Calculated properties

Q: What does r²SCAN give for CmMoO4Cl in No. 7?
A: The nearest neighbours (Mo–O) is 1.74 Å, the nearest neighbours (Cm–O) is 2.42 Å and the nearest neighbours (Cm–Cl) is 2.91 Å.

Q: What does r²SCAN give for SrPd2AsH in Cmcm?
A: The field gradient Vzz (Sr) is 3.09 ×10²¹ V/m², the field gradient's asymmetry (Sr) is 0.22, the quadrupole coupling size (Sr) is 22.8 MHz, the highest NQR line (Sr) is 3.78 MHz, the field gradient Vzz (As) is -3.24 ×10²¹ V/m² and the field gradient's asymmetry (As) is 0.18.

Q: What does r²SCAN give for CaCoNiB2 in No. 119?
A: The volume is 12.2 Å³ per atom.

Task: estimate the r²SCAN result for Zn2VN3 in Cmc21.
Answer: mean Bader charge (Zn) 1.16 e, mean Bader charge (V) 1.99 e and mean Bader charge (N) -1.44 e

Task: estimate the r2SCAN+rVV10 result for Rb4CuSb2Cl12 in No. 12.
Answer: nearest neighbours (Cu–Cl) 2.33 Å, nearest neighbours (Sb–Cl) 2.47 Å and nearest neighbours (Rb–Cl) 3.44 Å

Task: estimate the r²SCAN result for Y2Ni3CuSn4 in No. 115.
Answer: interband ε2 (0.5 eV) 48, interband ε2 (0.75 eV) 32, interband ε2 (1 eV) 19, interband ε2 (1.25 eV) 14, interband ε2 (1.5 eV) 13 and interband ε2 (2 eV) 11

Q: What does r²SCAN give for Sc4Si2C in No. 12?
A: The resistivity times mean free path along worst axis is 41.8 ×10⁻¹⁶ Ω m² and the spin polarisation of current is 59 %.

Task: estimate the r²SCAN result for LaSeS in No. 129.
Answer: band centre from the Fermi level (filled shells, S 3p) -3.20 eV

Task: estimate the r²SCAN result for LaEuPd2 in No. 38.
Answer: plasma frequency 3.71 eV, rms Fermi velocity 4.23 ×10⁵ m/s, resistivity times mean free path 16.3 ×10⁻¹⁶ Ω m², lowest plasma frequency 3.29 eV, highest plasma frequency 4.08 eV and resistivity times mean free path along best axis 13.5 ×10⁻¹⁶ Ω m²

Q: What does r²SCAN give for Na3UV2S6 in No. 12?
A: The mean Bader charge (Na) is 0.86 e, the mean Bader charge (U) is 2.11 e, the mean Bader charge (V) is 1.40 e and the mean Bader charge (S) is -1.25 e.

Q: What does r²SCAN give for TaPd6Sb in No. 123?
A: The formation energy is -0.41 eV per atom.

Q: What does r²SCAN give for NbWMo2 in No. 71?
A: The elastic constant (C44) is 150 GPa, the elastic constant (C55) is 98.5 GPa and the elastic constant (C66) is 93.2 GPa.

Task: estimate the r2SCAN with spin–orbit coupling result for hexagonal close-packed Pd.
Answer: magnetic anisotropy constant -3.14 MJ/m³, magnetic anisotropy energy -0.29 meV per magnetic atom and spin magnetisation 0.35 T

Task: estimate the r²SCAN result for Ba4AlIr2O10 in No. 36.
Answer: mean Bader basin volume (Ba) 22.6 Å³, mean Bader basin volume (Al) 3.4 Å³, mean Bader basin volume (Ir) 11.3 Å³ and mean Bader basin volume (O) 13.2 Å³

Task: estimate the r²SCAN result for Ba5Re3O15Br in P63cm.
Answer: calculated band gap 3.07 eV

Q: What does r²SCAN give for GdAgOSe in P4bm?
A: The net magnetic moment is 0.00 μB per atom.